Calculations on As_Si in MgSiP₂ (No. 33) with HSE06 yield a transition level above valence band (+1/0) of 1.56 eV, a transition level below conduction band (+1/0) of 0.98 eV, a transition level above valence band (0/-1) of 1.95 eV and a transition level below conduction band (0/-1) of 0.60 eV.
With HSE06, we obtain for v_Nd in NdCuS₂ (No. 14) (remark: further charges may be stable; 4f levels left out) a transition level above valence band (+1/-1) of 0.18 eV, a transition level below conduction band (+1/-1) of 1.88 eV, a transition level above valence band (-1/-3) of 0.60 eV and a transition level below conduction band (-1/-3) of 1.47 eV.
Calculations on Sb_Te in Te₂SO₇ (No. 31) with HSE06 (remark: The perfect crystal gains by a distortion that a defect or a carrier set off in another calculation, so it is probably unstable at 0 K, and these numbers are for the undistorted form) yield a transition level above valence band (+1/-1) of 1.58 eV and a transition level below conduction band (+1/-1) of 2.87 eV.
With HSE06, we obtain for C_O in Hf₃O₃N₂ (No. 8) (site 2a at 0.11 0 0.18) (remark: further charges may be stable) a transition level above valence band (+4/-2) of 2.03 eV and a transition level below conduction band (+4/-2) of 2.52 eV.
Calculations on N on O's site in Zr3TiO8 (I-42m) (site 8i at 0.22 0.22 0.41) with r²SCAN with HSE06 band edges yield a transition level above valence band (+3/+2) of 1.89 eV and a transition level below conduction band (+3/+2) of 3.24 eV.
With DD-RSH-CAM, we obtain for v_Ag in AgAlSiSe₄ (No. 82) (remark: further charges may be stable) a transition level above valence band (0/-1) of 0.31 eV and a transition level below conduction band (0/-1) of 3.15 eV.
With HSE06, we obtain for Al_Sn in SrAu₂SnSe₄ (No. 23) a transition level above valence band (0/-1) of 0.04 eV and a transition level below conduction band (0/-1) of 1.27 eV.
With r²SCAN with HSE06 band edges, we obtain for v_Ti in geikielite (MgTiO₃) a transition level above valence band (-3/-4) of 2.74 eV and a transition level below conduction band (-3/-4) of 2.57 eV.
Calculations on Mg_Al in Ga₇AlAs₈ (No. 216) with DD-RSH-CAM yield a transition level above valence band (0/-1) of 0.04 eV and a transition level below conduction band (0/-1) of 1.60 eV.
Calculations on Ga_Cu in Cu₂Ga₂TeS₃ (No. 5) with r²SCAN with HSE06 band edges (remark: further charges may be stable) yield a transition level above valence band (+2/0) of 1.00 eV and a transition level below conduction band (+2/0) of 0.77 eV.
Calculations on v_S in La₄Bi₂S₉ (No. 62) (site 4c at 0.5 0.25 0.61) with HSE06 (remark: further charges may be stable) yield a transition level above valence band (+2/0) of 1.11 eV and a transition level below conduction band (+2/0) of 0.60 eV.
With r²SCAN+rVV10 with HSE06 band edges, we obtain for N on S's site in Si2SeS3 (Cm) (site 2a at 0.62 0 0.32) (remark: further charges may be stable) a transition level above valence band (0/-1) of 1.62 eV and a transition level below conduction band (0/-1) of 1.87 eV.